Within r²SCAN+rVV10//rev-vdW-DF2, the reaction MoHCp(CO)3(g) + 5 HCOOH(g) → Mo(s) + 13 CO(g) + 8 H2(g) (remark: this method missed its lab check, putting depositions too far uphill) is found to have an electronic reaction energy of 15.75 eV, a reaction free energy with each gas at 1 bar (200 °C) of 3.59 eV, a reaction free energy with each gas at 1 bar (300 °C) of 1.50 eV and a reaction free energy with each gas at 1 bar (400 °C) of -0.59 eV.
A freestanding nanowire (growth direction [001], diameter 0.55 nm) of TiSi (titanium monosilicide) [Pnma, orthorhombic] (Ti4Si4 per period, 8 atoms in total) was studied in DFT (r2SCAN) (remark: not checked against measurements; magnetic here, unlike the bulk, perhaps spuriously), where its excess energy over the bulk crystal (0 K) equals 1.340 eV/atom and its excess energy per nominal surface area (0 K) equals 2.00 J/m².
The etch step (*O)3SiF + HF(g) → (*O)2SiF2 + *OH (HF breaking the Si-O back bond, with a neighbouring group of the surface as the proton's relay) on α-cristobalite SiO2(101) with 4.9 single silanols per nm² (1.63 nm² cell) was studied in RPBE//r²SCAN+rVV10 (remark: not checked against measurements), where its adsorption energy before reaction (negative if bound) equals -0.36 eV, its reaction energy (from the separated reactants to the product) equals 0.57 eV and its reaction energy (from the separated reactants to the product, at the best site found) equals -0.07 eV.
Vacancy-mediated copper diffusion on the tungsten sublattice in alpha-tungsten (path: the lowest for long-range travel) was studied in DFT (PBEsol), where its migration barrier equals 1.76 eV.
The reaction O-H* + HfCp(NMe2)3 → O-Hf(C5H5)(NMe2)2* + HNMe2 (HfCp(NMe2)3 = (cyclopentadienyl)tris(dimethylamido)hafnium) at a full inhibitor layer of pyrrole (bound by pyrrole + OH* → C4H4N* + H2O; 3.3 per nm²) on amorphous HfO2 with 6.7 OH per nm² (1.19 nm² cell) was studied in optB88-vdW//r²SCAN+rVV10 (remark: not checked against measurements; one patch of a glass that a learned potential made), where its transition-state energy (relative to the separated reactants) equals 0.35 eV, its activation barrier (from the adsorbed state) equals 1.61 eV and its shift of the transition-state energy by the inhibitor (inhibited less uninhibited surface, each at its best site) equals 2.08 eV.
Within r²SCAN-D4//PBE0-D3(BJ), the gas-phase reaction Al(N(CH3)2)2(MeCp) → Al(cyclo[C(CH2)CHCHCHCH])(N(CH3)2) + HN(CH3)2 (remark: the same calculation in ωB97M-V missed its lab check on main-group barriers; the saddle lies below the separated products) is found to have an activation enthalpy at 298 K (one step) of 126.4 kJ/mol.
Within TASK on r²SCAN geometries, the 3C polytype of SiC (F-43m) with arsenic substituting for 3.7% of the silicon at a dopant density of 1.8×10²¹ cm⁻³ (periodically repeated neutral dopants, lattice constants fixed at the undoped r2SCAN values, no SOC) (remark: the same calculation in HSE06 missed its lab check) is found to have a calculated change in the band gap on doping (between the host-like band edges) of -0.047 eV.
polar orthorhombic (Pca21) ZrO2 with In on 6.25% of the cation sites and Ta on 6.25% of the cation sites (stress-free, one quasi-random Zr28In2Ta2O64 cell, uniform polarization reversal with oxygen crossing the cation planes, through Pbcm) was studied in r²SCAN+rVV10, where its mean travel of the anions relative to the cations equals 0.699 Å and its effective charge of an anion over its travel equals -2.02 e.
An O atom (bonded to 2 In and 1 Zn; 2.70 Å from the defect) at interstitial H (charge +1; as a hydroxyl; nearest metals In at 2.6 Å, In at 2.6 Å, In at 2.7 Å, In at 2.8 Å and Zn at 3.5 Å) in a-InGaZnO (In:Ga:Zn = 5:1:6) was studied in HSE06 on r²SCAN geometries (remark: such values missed their lab check; a learned potential made the glass; includes a lasting rearrangement of the glass), where its quadrupole coupling C_Q of ¹⁷O equals 5.36 MHz.
A C atom (bonded to H and 2 C, and to Si of the surface; one of 3 alike) of intact adsorbed aniline on clean NiSi(010) slab (Miller indices referred to the Pnma cell with b shortest) (at a coverage of 0.89/nm²) was studied in PBEsol ΔSCF on r²SCAN+rVV10 geometries (remark: not checked against measurements; the thin slab distorts; the surface is metastable, as it has a lower form), where its core-level C 1s binding-energy shift (relative to C bonded to H and 2 C in gaseous aniline, 1.39 and 1.40 Å from its heavy neighbours, after adding the adsorbate-free surface's work function) equals -0.37 eV.
dissociation of adsorbed CCN into C2* and N* on Si-terminated t-MoSi2(112) (tetragonal) was studied in harmonic transition-state theory on optB88-vdW//rev-vdW-DF2 (remark: the same calculation in rev-vdW-DF2 missed its lab check on barriers; the surface itself rearranges; a much lower path may exist), where its log10 of the backward rate constant in s⁻¹ (300 °C, per site at unit coverages) equals 0.8.
Within LAK on r²SCAN geometries, InAs (F-43m) with Si on 3.7% of the In sites (6.6×10²⁰ cm⁻³) (periodic array of neutral dopants, at the undoped r2SCAN+rVV10 lattice, no spin-orbit coupling) (remark: not checked against measurements; the sampled k-points may miss some valleys) is found to have a Fermi level above the conduction band edge (undoped host with as many electrons in jellium) of 1.213 eV.